hydrolysis of the Si–O bond in the SiO2 cluster model Si(OH)2F-OSi(OH)3 by H2O in aqueous solution, 1 further explicit water, in pure water, an alternative to the lowest path found, associative path by DLPNO-CCSD(T)/CBS//B3LYP-D4 plus ωB97M-V/SMD solvation (remark: this method missed its lab check) → ΔG‡(25 °C, largest rise from reactants or any earlier minimum) 92.6 kJ/mol
Si-N cleavage reaction in the SiN_x wet etch by aqueous HCl (model cluster Si(NHSiH3)2F-NHSiH3), 1 M pre-complexed etchant, +3 explicit H2O, associative route by LC-ωPBE-D3(BJ)/SMD//B3LYP-D4 (remark: this method missed its lab check; ωB97M-V's Si-N barriers are far below those from measured etch rates) → ΔG‡(25 °C, largest rise from reactants or any earlier minimum) 53.6 kJ/mol, per-bond log10 TST rate (rate in s⁻¹) for 1 M preassociated etchant at T = 25 °C 3.4